Calculations on Ni4Pt3 (R-3m) with r2SCAN meta-GGA yield a lowest plasma frequency of any direction of 4.29 eV, a highest plasma frequency of any direction of 7.39 eV, a plasma frequency along a of 7.39 eV, a plasma frequency along b of 7.39 eV, a plasma frequency along c of 4.29 eV and a root-mean-square Fermi velocity of 4.99 10⁵ m/s. With r2SCAN meta-GGA, we obtain for Zr3Nb2Ge3 (P63/mcm) a lowest plasma frequency of any direction of 2.04 eV, a highest plasma frequency of any direction of 3.37 eV, a plasma frequency along a of 2.04 eV, a plasma frequency along b of 2.04 eV, a plasma frequency along c of 3.37 eV and a root-mean-square Fermi velocity of 2.89 10⁵ m/s.